Er-substituted m-phase HfO₂ (P21/c) with an Er cation fraction of 6.25% and a compensating O-vacancy fraction of 1.56%, Hf₃₀Er₂O₆₃ SQS supercell, one configuration, matched to the polar phase's (111) plane at -2% biaxial strain, own lowest-energy orientation; HSE06 on r²SCAN+rVV10 geometries (remark: not checked against measurements; the monoclinic phase is strongly distorted; 4f levels left out); ΔE_HOMO relative to the polar Pca2_1 film, aligned at the anions 0.00 eV; E_CBM − E_CBM(polar Pca21 film), aligned at the anions 0.68 eV